Computed values

Task: estimate the GGA-PBEsol result for Ti<sub>2</sub>PtAl<sub>3</sub> (Cmmm, No. 65).
Answer: lowest zone-center optical phonon frequency (negative if imaginary) 112.8 cm^-1

Q: What does HSE give for Sr<sub>5</sub>MgS<sub>6</sub> (C2/m, No. 12) (ε = +2.4% along [010], all other strain components zero)?
A: The lowest zone-center optical phonon frequency (negative if imaginary) is 41.63 cm^-1.

Q: What does PET-OMAD-S (machine-learned potential) give for YZn<sub>2</sub>Al<sub>3</sub> (P6/mmm, No. 191)?
A: The lowest zone-center optical phonon frequency (negative if imaginary) is 96.36 cm^-1.

Q: What does r²SCAN give for CaSnPbTe<sub>3</sub> (Imm2, No. 44)?
A: The lowest zone-center optical phonon frequency (negative if imaginary) is -28.69 cm^-1, the relative permittivity ε<sub>r</sub> (electronic contribution, averaged over directions) is 16.48 and the isotropically averaged refractive index n(λ → ∞) is 4.060.

Task: estimate the Stillinger-Weber (force field) result for Cd<sub>2</sub>Hg<sub>2</sub>ZnS<sub>5</sub> (Imm2, No. 44).
Answer: lowest zone-center optical phonon frequency (negative if imaginary) 43.31 cm^-1

Q: What does r2SCAN+D4 give for GaAl<sub>3</sub>P<sub>3</sub>As (Pmm2, No. 25)?
A: The lowest zone-center optical phonon frequency (negative if imaginary) is 90.57 cm^-1, the relative permittivity ε<sub>r</sub> (electronic contribution, averaged over directions) is 8.019 and the isotropically averaged refractive index n(λ → ∞) is 2.832.

Q: What does GGA-PBEsol give for ScAlTe<sub>3</sub> (P2<sub>1</sub>/m, No. 11)?
A: The lowest zone-center optical phonon frequency (negative if imaginary) is 30.21 cm^-1.

Q: What does PET-OMAD-S+D3(BJ) (machine-learned potential) give for AgH<sub>4</sub>MoNS<sub>4</sub> (I-4, No. 82)?
A: The lowest zone-center optical phonon frequency (negative if imaginary) is -175.8 cm^-1.

Task: estimate the r²SCAN result for Mg<sub>2</sub>CdO<sub>3</sub> (P-3m1, No. 164) ((10-10) biaxial strain, ε = -0.8%).
Answer: lowest zone-center optical phonon frequency (negative if imaginary) 136.4 cm^-1, average κ<sub>L</sub> at 300 K 11.49 W m-1 K-1, lattice thermal conductivity perpendicular to the c axis at 300 K 12.75 W m-1 K-1 and orientation-averaged phonon thermal conductivity at 300 K for isotopically pure material 11.89 W m-1 K-1

Q: What does r²SCAN give for PbZn<sub>3</sub>Se<sub>3</sub>Te (Pmm2, No. 25)?
A: The lowest zone-center optical phonon frequency (negative if imaginary) is 12.97 cm^-1.

Q: What does SOGGA11 give for HfTe (I4<sub>1</sub>md, No. 109)?
A: The lowest zone-center optical phonon frequency (negative if imaginary) is 88.20 cm^-1.

Q: What does GFN1-xTB (tight binding) give for Sn3Ge4C (P3m1) (at 1.5 GPa)?
A: The lowest zone-center optical phonon frequency (negative if imaginary) is -33.47 cm^-1.